First-principles data

## H-terminated 4H-SiC(0001) with bilayer steps, reaction SiH2(g) + H* → SiH3* (insertion in a surface bond) at a surface C atom at a step's edge, periodic surface cell, 2.62 nm²
ωB97M-V//r2SCAN+rVV10 results
remark: not checked against measurements; a structure isn't fully relaxed
E$_{ads}$ before reaction (negative = bound): -0.26 eV
energy change on going from the separated reactants to the product: -2.25 eV

## neon–calcium neutral-atom pair in isolation, lowest electronic state identified
scalar-relativistic r2SCAN results
ΔE from the lowest to the next-lowest electronic configuration found at R = 1 Å: 0.74 eV
ΔE from the lowest to the next-lowest electronic configuration found at R = 1.1 Å: 0.98 eV

## Ba-substituted perovskite SrTiO$_{3}$ (3 Ba on Sr sites per 4 formula units), lowest arrangement found, (001) film at -2% biaxial strain, space group P4mm, pseudocubic axes a ≤ b
PBEsol on r2SCAN+rVV10 geometries results
remark: not checked against measurements; for one orientation of the dopants
average Born effective charge of Ti along the a axis: 7.03 e
mean titanium dynamical effective charge along the b axis: 7.03 e
mean Ti Born charge Z* parallel to the c axis: 5.34 e
average Born effective charge of O along the a axis: -3.25 e
mean oxygen dynamical effective charge along the b axis: -3.25 e
mean O Born charge Z* parallel to the c axis: -2.72 e

## reactant complex of the gas-phase reaction Hf(CH3O)(MeCp)2(CH3) + Si(OH)(NH2)3 → Hf(OSi(NH2)3)(CH3O)(MeCp)2 + CH4, singlet; second reactant: a molecular model of a silanol on nitride; surface modeled: silicon nitride
r2SCAN-D4//ωB97X-D3(BJ) results
remark: not checked against measurements
enthalpy minus the summed enthalpies of the isolated reactants, all at 298 K: -39.4 kJ mol⁻¹

## bare amorphous InGaZnO4, C atom (bonded to H, 2 C and Ru; one of 8 alike) of intact adsorbed Ru(EtCp)2, coverage 0.86 per nm²
r2SCAN+rVV10 results
remark: one small patch, and a learned potential made the glass; a bond of the surface opens
C–H bond length: 1.08 angstrom
shortest C–C bond length: 1.42 angstrom
longest C–C bond length: 1.43 angstrom
C–Ru bond length: 2.21 angstrom
vertical offset Δz from the highest non-H atom of the pre-adsorption surface: 1.8 angstrom

## a free-standing (100) film of 6 cation layers cut from monoclinic (P21/c) HfO2, with 1 NH3 taken up on each face per 27 Å² cell
r2SCAN+rVV10 results
remark: the same calculation in HSE06 missed its lab check; sensitive to the arrangement of H; the k-mesh can miss a band edge
ionization energy from the bulk VBM averaged over both surfaces: 5.85 eV

## interstitial La in organosilicate glass (SiCOH) with a CH3/Si ratio of 2/3, q = +2, midgap Fermi level, mean over the most stable site in each supercell
HSE06 on r2SCAN geometries results
remark: not checked against measurements; the glass is a bond-switching model
solution energy relative to an isolated La atom: -3.63 eV

## the aqueous cleavage of the Si-C bond of SiF3-CH3 (a cluster model of a low-k organosilicate) by HF2⁻, no further explicit waters, etchant at 1 mol/L, associative path
ωB97M-V/SMD//B3LYP-D4 results
remark: this method missed its lab check; with so few waters the separated reactants lie too high, so the etchant seems too reactive
activation free energy at 25 °C (largest rise from the reactants or any earlier minimum): 114.1 kJ mol⁻¹
common logarithm of the transition-state theory (TST) rate per bond per second in 1 molar etchant at 25 °C: -7.2
common logarithm of the per-bond second-order rate constant k$_{2}$ in L mol⁻¹ s⁻¹ (Eyring theory, 25 °C, infinite dilution): -5.4

## pristine Cu(111) compared to a-HfO$_{2}$ with a surface OH density of 6.7 per nm², initial uptake of HfCl4 after the inhibitor diethyl sulfide (100 Pa; a layer with a one-molecule gap in each cell wherever it stays), at 10 Pa precursor
transition-state theory on rev-vdW-DF2//r2SCAN+rVV10 (no better than guessing on published processes) results
remark: this method missed its lab check on sticking probabilities; first steps on ideal surfaces, not a film's selectivity; one patch of a glass that a learned potential made; the limits are for a further step that takes 1 s or no time; this approach missed its lab check on selectivity; uptake on Cu(111) is rough; uptake on HfO2 may be too high
lower limit of log_10[R$_{uptake}$(Cu(111))/R$_{uptake}$(HfO$_{2}$)] at 150 °C: -8.8
lower limit of log_10[R$_{uptake}$(Cu(111))/R$_{uptake}$(HfO$_{2}$)] at 250 °C: -10.2
lower limit of log_10[R$_{uptake}$(Cu(111))/R$_{uptake}$(HfO$_{2}$)] at 350 °C: -11.1
orders of magnitude by which uptake on Cu(111) is faster than on HfO$_{2}$ at 150 °C, upper limit: 0.0
orders of magnitude by which uptake on Cu(111) is faster than on HfO$_{2}$ at 250 °C, upper limit: 0.0
orders of magnitude by which uptake on Cu(111) is faster than on HfO$_{2}$ at 350 °C, upper limit: -0.1

## β-Si$_{3}$N$_{4}$(0001) surface bearing 6.0 NH$_{2}$ and 6.0 NH per nm², with 4.0 HCl per nm² adsorbed, removal of one surface atom as SiCl4(g), 1.50 nm^2 surface supercell
HSE06//r2SCAN+rVV10 results
remark: not checked against measurements; an upper bound
ΔE$_{removal}$ at the most favorable site found, with any ligands drawn from the surface: 3.36 eV

## a-SiO$_{2}$ (4.1 OH/nm²), reaction O-H* + MoCl5 → O-MoCl4* + HCl at a full inhibitor layer of butanoic acid (bound by nPrCOOH + OH* → C4H7O2* + H2O; 3.4 per nm²), cell footprint 1.45 nm², gas pressure set to 10 Pa
transition-state theory on r2SCAN+rVV10 results
remark: not checked against measurements; an unconfirmed saddle; one patch of a glass that a learned potential made; the slab has a lower form; with estimated vibrations
base-10 logarithm of the Arrhenius A factor for reaction from the adsorbed precursor state in s⁻¹ at 400 °C: 13.2
log10 of the forward rate constant from the adsorbed state (s⁻¹) at 400 °C: -8.0

## amorphous phase of In-Ga-Zn-O with 3:1:2 cation stoichiometry, O atom (bonded to 3 In and 1 Ga; 3.26 Å from the defect) at an O vacancy holding one H (charge +1; as H on metal; the missing O was bonded to 2 In, 1 Ga and 1 Zn; nearest metals In at 2.0 Å, In at 2.2 Å, Ga at 2.3 Å, Zn at 2.9 Å and Ga at 3.3 Å)
HSE06 on r2SCAN geometries results
remark: such values missed their lab check; a learned potential made the glass; the sign means little, as η is near 1
nuclear quadrupole coupling constant C_Q of ¹⁷O: -3.59 MHz

## bare (0001)-oriented ruthenium surface, C atom (bonded to 3 H and C) of intact adsorbed MeCHO, adsorption density 0.99 nm⁻²
PBEsol ΔSCF on r2SCAN+rVV10 geometries results
remark: not checked against measurements; at best metastable, as a reacted form is lower
core-level C 1s binding-energy shift (relative to C bonded to 3 H and C in gaseous MeCHO, after adding the adsorbate-free surface's work function): -1.81 eV

## gaseous In(NMe2)2⁺, singlet, cation of: bis(dimethylamido)indium
ωB97X-D3(BJ) results
remark: a ground state's spin is unsure
In–N distance (center to ligand): 1.921 angstrom
N–In–N angle: 174 °

## amorphous In-Ga-Zn oxide (In:Ga:Zn = 1:3:2), O atom (bonded to 1 In, 1 Ga and 2 Zn; 2.59 Å from the defect) at an O vacancy holding one H (charge +1; as H on metal; the missing O was bonded to 1 In and 2 Ga; nearest metals Ga at 1.9 Å, Ga at 1.9 Å, In at 2.7 Å, Zn at 3.4 Å and In at 3.5 Å)
HSE06 on r2SCAN geometries results
remark: such values missed their lab check; a learned potential made the glass
nuclear quadrupole coupling constant C_Q of ¹⁷O: 2.50 MHz

## Ru(C5H5)2 adsorbed on the clean Mo(110) surface, adsorbed without dissociation, 0.89/nm²
r2SCAN+rVV10 results
remark: partly dissociated, with a bond stretched by over 18%
E$_{def}$,surf: 0.44 eV
adsorbate deformation energy: 8.62 eV
interaction energy (E$_{int}$) of the distorted fragments, adsorbate and surface: -12.93 eV
nonlocal dispersion component of E$_{ads}$: -1.12 eV

## reaction Ni(iPr-dad)* → Ni(CH3CH(CH3)NCHCHNC(CH3)CH3)* + H* on Ni(111), iPr-dad: 1,4-diisopropyl-1,4-diazabutadiene
rev-vdW-DF2 results
remark: this method puts whole depositions too far uphill
ΔE of reaction with adsorbates at infinite separation: -0.03 eV

## amorphous Ga-Zn oxide (Ga:Zn = 2:1), O atom (bonded to 2 Ga and 1 Zn; 2.91 Å from the defect) (the higher in coupling of 2 such) at an O vacancy (charge 0; the missing O was bonded to 3 Ga; nearest metals Ga at 1.6 Å, Ga at 1.7 Å, Ga at 2.4 Å, Ga at 2.8 Å and Zn at 3.1 Å)
LAK on r2SCAN geometries results
remark: such values missed their lab check; a learned potential made the glass; includes a lasting rearrangement of the glass
nuclear quadrupole coupling constant C_Q of ¹⁷O: 5.23 MHz

## antipolar orthorhombic (Pbca) ZrO2 with Sr on 6.25% of the cation sites and compensating vacancies on 3.12% of the O sites, with the dopants filling adjacent cation planes in turn, normal to the polar phase's c axis, Zr$_{30}$Sr$_{2}$O$_{62}$ cell at its equilibrium lattice parameters
DFT (r2SCAN) results
remark: not checked against measurements
energy above the polar orthorhombic phase (Pca2_1): -3.3 meV per formula unit

## the reaction Ni(PF3)4(g) + 2 SiH3N(CH3)2(g) → NiSi2(s) + 4 PF3(g) + 2 CH3NCH2(g) + 4 H2(g)
ωB97M-V with measured sublimation enthalpies and rev-vdW-DF2's formation energy of the solid results
remark: this method missed its lab check
ΔH$_{rxn}$(298 K): 2.51 eV

## bare (110)-oriented tungsten surface, surface W atom (bonded to 10 W, and to Al of the adsorbate; level with the adsorbate-free surface's top heavy atom; W-W 2.64 to 3.30 Å, W-adsorbate Al 2.70 Å; one of 2 alike) beside the adsorbed product of the step AlMe3 → AlMe2* + Me*, adsorption density 0.88 nm⁻²
PBEsol ΔSCF on r2SCAN+rVV10 geometries results
remark: its lab check passed, but had no case like this; the product may have lower forms
W 4f7/2 binding energy (referenced to the Fermi level, calibrated to one measured line): 30.95 eV
W 4f7/2 chemical shift referenced to the substrate's own W 4f7/2 line: -0.45 eV

## gas-phase reaction Zr(NHEt)(NMe2)3 → ZrH(NMe2)3 + HN=CHMe
ωB97M-V//PBE0-D3(BJ) results
remark: not checked against measurements; the saddle lies below the separated products
single-step enthalpy barrier at 298 K: 157.1 kJ mol⁻¹
one-step activation free energy at 298 K and 1 bar: 164 kJ mol⁻¹
one-step activation free energy at 500 K and 1 bar: 166 kJ mol⁻¹
one-step activation free energy at 700 K and 1 bar: 168 kJ mol⁻¹

## the sublimation 1/4 W4Cl16S4(s) → WCl4S(g), molecular crystal, space group P21/c, 2 formula units per primitive cell
rev-vdW-DF2 results
remark: this method missed its lab check on differences between like compounds; this functional's sublimation energies depend on the pseudopotentials
electronic sublimation energy (no vibrational corrections): 86.0 kJ mol⁻¹
ΔH$_{subl}$ at T = 298 K: 81.0 kJ mol⁻¹

## bare, unpassivated (110) NiAl, reacted InMe3 (split into C2H6In (on Al and Ni) and CH3 (on Al and Ni)), adsorption density 1.08 nm⁻²
r2SCAN on r2SCAN+rVV10 geometries results
remark: other products may be lower
work function after adsorption: 4.38 eV